nitrogen-vacancy–fluorine complex near the interface of Si₃N₄-capped polar GaN, distance from interface 1 1.4 Å, within GaN, (0001) Ga-face in contact with Si₃N₄; HSE06 (remark: one site in one model); total spin moment in charge state 0 0.00 μB; F–Ga bond length, the shortest bond of the F atom, in charge state 0 1.893 Å; q_IAO(F), charge state 0 -0.46 e